Pt/o-Hf₀.₅Zr₀.₅O₂/Pt stack in short circuit ((001)-oriented Pca2_1 film, (110)-oriented metal), 8 cation planes thick, ordered alloy, fcc Pt strained to fit the film, abrupt single-domain model, polarization counted from cubic fluorite, polarized from bottom to top, with one O vacancy in the outermost layer at the top interface, one per 79 Å², neutral cell, planes counted from the interface that the polarization points away from; r2SCAN+rVV10 (remark: not checked against measurements; the electrode is strained by up to 5.7%; an electrode reconstructed); defect-induced band-edge shift in cation plane 1 (referenced to EF) -0.02 eV; defect-induced band-edge shift in cation plane 2 (referenced to EF) -0.04 eV; defect-induced band-edge shift in cation plane 3 (referenced to EF) -0.05 eV; defect-induced band-edge shift in cation plane 4 (referenced to EF) -0.07 eV; defect-induced band-edge shift in cation plane 5 (referenced to EF) -0.09 eV; defect-induced band-edge shift in cation plane 6 (referenced to EF) -0.12 eV
Ru/o-Hf₀.₅Zr₀.₅O₂/Ru stack in short circuit ((001)-oriented Pca2_1 film, (0001)-oriented metal), 8 cation planes thick, ordered alloy, hcp Ru strained to fit the film, abrupt single-domain model, polarization counted from cubic fluorite, polarized from bottom to top, with one O vacancy in the outermost layer at the bottom interface, one per 79 Å², neutral cell, planes counted from the interface that the polarization points away from; r2SCAN+rVV10 (remark: not checked against measurements; the electrode is strained by up to 5.9%); defect-induced band-edge shift in cation plane 1 (referenced to EF) -0.12 eV; defect-induced band-edge shift in cation plane 2 (referenced to EF) -0.18 eV; defect-induced band-edge shift in cation plane 3 (referenced to EF) -0.16 eV; defect-induced band-edge shift in cation plane 4 (referenced to EF) -0.12 eV; defect-induced band-edge shift in cation plane 5 (referenced to EF) -0.08 eV; defect-induced band-edge shift in cation plane 6 (referenced to EF) -0.05 eV
ferroelectric Pca2_1 Hf₀.₅Zr₀.₅O₂(001) film sandwiched between O-terminated RuO₂(100) electrodes under short-circuit conditions, 8 cation planes thick, ordered alloy, rutile RuO2 strained to fit the film, abrupt single-domain model, polarization counted from cubic fluorite, polarized from bottom to top, with one O moved from the film's outermost layer into the electrode at the top interface, one per 79 Å², neutral cell, planes counted from the interface that the polarization points away from; r2SCAN+rVV10 (remark: not checked against measurements; the moved atom left the layer that it was put in; the defect is spread over several sites; the film became distorted at an interface); defect-induced band-edge shift in cation plane 1 (referenced to EF) -0.05 eV; defect-induced band-edge shift in cation plane 2 (referenced to EF) -0.05 eV; defect-induced band-edge shift in cation plane 3 (referenced to EF) -0.05 eV; defect-induced band-edge shift in cation plane 4 (referenced to EF) -0.09 eV; defect-induced band-edge shift in cation plane 5 (referenced to EF) -0.13 eV; defect-induced band-edge shift in cation plane 6 (referenced to EF) -0.19 eV
Mo/o-Hf₀.₅Zr₀.₅O₂/Mo stack in short circuit ((001)-oriented Pca2_1 film, (110)-oriented metal), 8 cation planes thick, ordered alloy, bcc Mo strained to fit the film, abrupt single-domain model, polarization counted from cubic fluorite, polarized from bottom to top, with one O vacancy between cation planes 4 and 5 from the bottom, on a site that is threefold in the bulk, one per 79 Å², neutral cell, planes counted from the interface that the polarization points away from; r2SCAN+rVV10 (remark: not checked against measurements); defect-induced band-edge shift in cation plane 1 (referenced to EF) 0.00 eV; defect-induced band-edge shift in cation plane 2 (referenced to EF) -0.01 eV; defect-induced band-edge shift in cation plane 3 (referenced to EF) 0.00 eV; defect-induced band-edge shift in cation plane 4 (referenced to EF) -0.01 eV; defect-induced band-edge shift in cation plane 5 (referenced to EF) 0.03 eV; defect-induced band-edge shift in cation plane 6 (referenced to EF) 0.01 eV
Ru/o-HfO₂/Ru stack in short circuit ((111)-oriented Pca2_1 film, (0001)-oriented metal), 6 cation planes thick, hcp Ru strained to fit the film, abrupt single-domain model, polarization counted from cubic fluorite, polarized from bottom to top, with one O vacancy in the outermost layer at the top interface, one per 45 Å², neutral cell, planes counted from the interface that the polarization points away from; r2SCAN+rVV10 (remark: not checked against measurements); defect-induced band-edge shift in cation plane 1 (referenced to EF) 0.00 eV; defect-induced band-edge shift in cation plane 2 (referenced to EF) 0.02 eV; defect-induced band-edge shift in cation plane 3 (referenced to EF) 0.05 eV; defect-induced band-edge shift in cation plane 4 (referenced to EF) 0.07 eV; defect-induced band-edge shift in cation plane 5 (referenced to EF) 0.03 eV; defect-induced band-edge shift in cation plane 6 (referenced to EF) 0.12 eV
wurtzite AlN(0001) capacitor with short-circuited Al(111) electrodes, 8 cation planes thick, fcc Al strained to fit the film, abrupt single-domain model, polarized from bottom to top, with one N moved from the film's outermost layer into the electrode at the bottom interface, one per 58 Å², neutral cell, planes counted from the interface that the polarization points away from; r2SCAN+rVV10 (remark: not checked against measurements; an electrode reconstructed); defect-induced band-edge shift in cation plane 1 (referenced to EF) -0.44 eV; defect-induced band-edge shift in cation plane 2 (referenced to EF) -0.21 eV; defect-induced band-edge shift in cation plane 3 (referenced to EF) -0.17 eV; defect-induced band-edge shift in cation plane 4 (referenced to EF) -0.13 eV; defect-induced band-edge shift in cation plane 5 (referenced to EF) -0.10 eV; defect-induced band-edge shift in cation plane 6 (referenced to EF) -0.07 eV
ferroelectric Pca2_1 Hf₀.₅Zr₀.₅O₂(001) film sandwiched between Ti-terminated TiN(111) electrodes under short-circuit conditions, 8 cation planes thick, ordered alloy, rock-salt TiN strained to fit the film, abrupt single-domain model, polarization counted from cubic fluorite, polarized from bottom to top, with one O vacancy between cation planes 7 and 8 from the bottom, on a site that is fourfold in the bulk, one per 79 Å², neutral cell, planes counted from the interface that the polarization points away from; r2SCAN+rVV10 (remark: not checked against measurements; the film became distorted at an interface); defect-induced band-edge shift in cation plane 1 (referenced to EF) 0.00 eV; defect-induced band-edge shift in cation plane 2 (referenced to EF) 0.01 eV; defect-induced band-edge shift in cation plane 3 (referenced to EF) 0.03 eV; defect-induced band-edge shift in cation plane 4 (referenced to EF) 0.06 eV; defect-induced band-edge shift in cation plane 5 (referenced to EF) 0.08 eV; defect-induced band-edge shift in cation plane 6 (referenced to EF) 0.11 eV
a shorted capacitor of polar (Pca21) Hf0.5Zr0.5O2 (001) between Co-ended CoSi2(001) electrodes, 8 cation planes thick, ordered alloy, fluorite-type CoSi2 strained to fit the film, abrupt single-domain model, polarization counted from cubic fluorite, polarized from bottom to top, with one O moved from the film's outermost layer into the electrode at the top interface, one per 53 Å², neutral cell, planes counted from the interface that the polarization points away from; r2SCAN+rVV10 (remark: not checked against measurements; the electrode is strained by up to 5.1%); defect-induced band-edge shift in cation plane 1 (referenced to EF) -0.08 eV; defect-induced band-edge shift in cation plane 2 (referenced to EF) -0.12 eV; defect-induced band-edge shift in cation plane 3 (referenced to EF) -0.16 eV; defect-induced band-edge shift in cation plane 4 (referenced to EF) -0.19 eV; defect-induced band-edge shift in cation plane 5 (referenced to EF) -0.22 eV; defect-induced band-edge shift in cation plane 6 (referenced to EF) -0.24 eV